Simulation summary

| Crystal | Symmetry | System | Functional | Remark | Result |
|---|---|---|---|---|---|
| BePbSTe | R3m | - | DFT (LDA) | doubtful | D(E) averaged from about 0.2 eV below to about 0.2 eV above EF 0.261 states/eV per atom |
| GaAlP2 | P-4m2 | -1.6% biaxial strain in the (100) plane | DFT (LDA) | - | electron effective mass m* 0.31 m_e |
| Hf3TiO8 | P-4m2 | - | revPBE | doubtful: it includes the strain energy of another functional's geometry | heat of formation -3.05 eV per atom |
| TaNb2N3 | C2/m | at 15 GPa | DFT-PBE | - | calculated E_gap 0.00 eV |
| NbSi5C6 | P3m1 | - | PET-OMat-S (machine-learned potential) | - | bulk elastic modulus 199 GPa |
| Zn2SSe | P-4m2 | +1.6% biaxial strain in the (110) plane | Stillinger-Weber (force field) | - | E_strain 4.109 meV/atom; average of the two in-plane principal stresses (tension taken as positive) 1.889 GPa |
| Mg3ZnTe4 | Cmmm | -1.5% uniaxial strain along [001] | DFT-PBEsol | - | E_strain 1.396 meV/atom; uniaxial tensile stress (negative in compression) -1.167 GPa |
| SnGe3Si2N8 | Pm | +0.8% uniaxial strain along [010] | DFT-PBEsol | - | cell parameter a 7.957 Å; b-axis lattice constant 3.097 Å; lattice constant c 8.065 Å; calculated density 4.844 g cm⁻³; mean nearest-neighbour distance 1.801 Å; shortest bond length from N to its first coordination sphere 1.707 Å |
| Mg2GeSiO6 | R3 | +2% biaxial strain in the (0001) plane | HSE06@PBE | - | calculated E_gap 5.95 eV |
| CrPO2S2 | Cmmm | - | MACE-MPA-0 (machine-learned potential) | doubtful: it relaxed to a cell whose proportions differ from the given one's by over 8% | lowest zone-center optical phonon frequency (negative if imaginary) 96.76 cm-1 |
| delafossite PdCoO2 | R-3m | +2.4% uniaxial strain along [11-20] | PET-OMAD-S (machine-learned potential) | - | cell volume per atom 10.2 Å3/atom |
| Ni3GeSi2 | Pm | - | TPSS | - | D(E) averaged from about 0.4 eV below to about 0.4 eV above EF 0.312 states/eV per atom |
| BaSrRu2O6 | Imm2 | -2.4% biaxial strain in the (001) plane | DFT-PBE | - | cell volume per atom 12.6 Å3/atom |
| WCrN | P4/nmm | +1% uniaxial strain along [110] | DFT-PBEsol | - | D(E) averaged from about 0.2 eV below to about 0.2 eV above EF 0.515 states/eV per atom; E_strain 1.905 meV/atom; uniaxial tensile stress (negative in compression) 6.077 GPa |
| WIrO6 | P4/mmm | +2.4% uniaxial strain along [001] | PET-OMat-S (machine-learned potential) | - | E_strain 12.46 meV/atom; uniaxial tensile stress (negative in compression) 11.35 GPa |
| In3As2Sb | P3m1 | - | DFT-PBEsol | doubtful | elastic constant C13 28.86 GPa; elastic constant C33 94.62 GPa; elastic constant C44 21.10 GPa |